Computed values

r²SCAN+rVV10 gives the reaction RuCp2 → C10H9Ru* + H* (dissociative adsorption) on Pt(111), with a quarter layer of O in fcc hollows (2×2) (1.07 nm² cell) (remark: its electronic state is in doubt; the saddle covers only a later part of the step) a Bader charge of the reacting Pt atom at the transition state of 0.21 e, a Bader charge of the reacting O atom at the transition state of -0.78 e, a Bader charge of the reacting C atom at the transition state of -0.12 e and a Bader charge of the reacting H atom at the transition state of 0.05 e.